Calculated properties

Task: estimate the rev-vdW-DF2 result for cyclo[CH2CH2CH2CH2CH2CH2] adsorbed on Ir(111) (remark: this method missed its lab check on binding energies).
Answer: harmonic free energy of adsorption at 10 Pa (200 °C) 0.36 eV, harmonic free energy of adsorption at 10 Pa (300 °C) 0.60 eV and harmonic free energy of adsorption at 10 Pa (400 °C) 0.83 eV

Task: estimate the RPBE//rev-vdW-DF2 result for AlH3/Mo(110) (remark: the same calculation in rev-vdW-DF2 missed its lab check on binding energies; some starts fell apart, so it may be short-lived).
Answer: harmonic free energy of adsorption at 10 Pa (200 °C) -1.52 eV, harmonic free energy of adsorption at 10 Pa (300 °C) -1.28 eV and harmonic free energy of adsorption at 10 Pa (400 °C) -1.05 eV

Task: estimate the rev-vdW-DF2 result for SiBr3N(CH3)2 adsorbed on Si-terminated TaSi2(10-12) (remark: this method missed its lab check on binding energies).
Answer: harmonic free energy of adsorption at 10 Pa (200 °C) 0.65 eV, harmonic free energy of adsorption at 10 Pa (300 °C) 0.94 eV and harmonic free energy of adsorption at 10 Pa (400 °C) 1.23 eV

Task: estimate the optB88-vdW//rev-vdW-DF2 result for cyclo[C(CH2CH3)CH2CH2CH2CH]* on Al/Co-terminated CoAl(110) (remark: the same calculation in rev-vdW-DF2 missed its lab check on binding energies).
Answer: harmonic free energy of adsorption at 10 Pa (200 °C) 0.34 eV, harmonic free energy of adsorption at 10 Pa (300 °C) 0.63 eV and harmonic free energy of adsorption at 10 Pa (400 °C) 0.91 eV

Task: estimate the rev-vdW-DF2 result for TiCl3/TiN(100) with mixed N/Ti termination (remark: this method missed its lab check on binding energies).
Answer: harmonic free energy of adsorption at 10 Pa (200 °C) -1.90 eV, harmonic free energy of adsorption at 10 Pa (300 °C) -1.62 eV and harmonic free energy of adsorption at 10 Pa (400 °C) -1.34 eV

Task: estimate the rev-vdW-DF2 result for SiClF3(ads) on Si-terminated TiSi2(111), C54 phase (remark: this method missed its lab check on binding energies).
Answer: harmonic free energy of adsorption at 10 Pa (200 °C) 0.91 eV, harmonic free energy of adsorption at 10 Pa (300 °C) 1.13 eV and harmonic free energy of adsorption at 10 Pa (400 °C) 1.36 eV

Q: What does r2SCAN+rVV10//rev-vdW-DF2 give for NO/NiAl(110) with mixed Al/Ni termination (remark: the same calculation in rev-vdW-DF2 missed its lab check on binding energies)?
A: The harmonic free energy of adsorption at 10 Pa (200 °C) is -0.92 eV, the harmonic free energy of adsorption at 10 Pa (300 °C) is -0.67 eV and the harmonic free energy of adsorption at 10 Pa (400 °C) is -0.42 eV.

Q: What does rev-vdW-DF2 give for PF3/Ru(0001) (remark: this method missed its lab check on binding energies)?
A: The harmonic free energy of adsorption at 10 Pa (200 °C) is -0.54 eV, the harmonic free energy of adsorption at 10 Pa (300 °C) is -0.29 eV and the harmonic free energy of adsorption at 10 Pa (400 °C) is -0.05 eV.